Simulation summary

Q: What does WC give for NiVAs₂ (space group Pmn2₁, orthorhombic)?
A: The DOS within ~0.2 eV of EF is 0.642 states/eV per atom, the spin polarization near the Fermi level is -31.86 % and the largest single-site spin moment (m_max) is 0.700 μB.

Task: estimate the LAK result for MnNiP (space group P6̄2m, hexagonal).
Answer: DOS within ~0.2 eV of EF 0.497 states/eV per atom, spin polarization near the Fermi level -15.63 % and largest single-site spin moment (m_max) 3.438 μB

Q: What does DFT-PBEsol give for BaMnPBi (space group I4̄m2, tetragonal) (using the BaMnPSb cell parameters)?
A: The DOS within ~0.2 eV of EF is 0.599 states/eV per atom and the largest single-site spin moment (m_max) is 2.945 μB.

Q: What does DFT-PBEsol give for CuNi3Zn4 (space group I4/mmm) (-0.8% biaxial strain in the (001) plane)?
A: The DOS within ~0.2 eV of EF is 0.340 states/eV per atom, the strain energy is 0.586 meV per atom and the direction-averaged in-plane stress σip (positive for tension) is -1.066 GPa.

Q: What does DFT-r2SCAN give for LiZr₂S₄ (space group C2/m, monoclinic) (-2.4% (100) biaxial strain)?
A: The DOS within ~0.2 eV of EF is 0.298 states/eV per atom, the strain energy is 13.20 meV per atom and the direction-averaged in-plane stress σip (positive for tension) is -4.423 GPa.

Task: estimate the DFT-PBE result for PdCoOS (space group R3m, rhombohedral) (remark: doubtful).
Answer: DOS within ~0.2 eV of EF 0.365 states/eV per atom

Q: What does DFT (LDA) give for VFe2Be (space group Fm-3m)?
A: The DOS within ~0.2 eV of EF is 0.929 states/eV per atom, the average Fermi velocity is 2.384 10⁵ m/s, the spin polarization near the Fermi level is -40.41 % and the largest single-site spin moment (m_max) is 0.379 μB.

Task: estimate the DFT-PBEsol result for GaTa (space group Cmmm, orthorhombic).
Answer: DOS within ~0.2 eV of EF 0.389 states/eV per atom and average Fermi velocity 5.719 10⁵ m/s